monoclinic ScAlO3 (scandium orthoaluminate) (C2/m)
functional: DFT (r2SCAN)
density ρ: 3.55 g/cm3
energy relative to the most stable decomposition products: 30 meV atom⁻¹
cohesive energy per atom: 6.78 eV per atom
observed: ScAlO3 (perovskite, Pnma): density 4.28 g/cm³

tetragonal Ti3TcZn (I4mm)
functional: DFT (r2SCAN)
total magnetic moment per atom: 0.0 Bohr magnetons per atom

monoclinic Sr4PdPt4Cd (C2/m)
functional: DFT (r2SCAN)
mean atomic volume: 24 Å^3/atom

triclinic Dy4Mg2ZrGeO12 (P-1)
functional: r2SCAN+rVV10
bulk modulus B0: 177 GPa